DFT results

crystal	space group	system	functional	volume [Å³/atom]
magnesium lead tin telluride MgPb₃Sn₂Te₆	No. 156	-	DFT (r2SCAN)	33
Ni₂AgSn intermetallic	No. 194	-	HSEsol	15
yttrium hafnium nitride Y₂HfN₃	No. 164	-	DFT (r2SCAN)	13
Sn₃Ge₂Pb₇	No. 8	-	DFT (PBEsol)	36
barium strontium molybdenum oxide BaSrMo₂O₈	No. 6	-0.8% biaxial strain in the (100) plane	DFT (PBEsol)	16
Ga7P2N3Sb2	R3m	-	DFT (PBEsol)	18
Ca₂TeF₂	No. 69	-	r²SCAN+D3(BJ)	19
cesium silver rhodium fluoride CsAg₂RhF₆	No. 148	-0.8% uniaxial strain along [11-20]	rev-vdW-DF2	18